Calculated properties

DFT-r2SCAN predicts that tetragonal AgCu7 (space group #139) has an E_form of 0.05 eV/atom. DFT-r2SCAN gives the (10-10) surface of YIrBi (space group P-62m) (13.1 Å film) a mean nearest-neighbour distance of 2.823 angstrom, a geometric slab thickness excluding atomic radii of 11.41 angstrom and a shortest interatomic distance of 2.709 angstrom.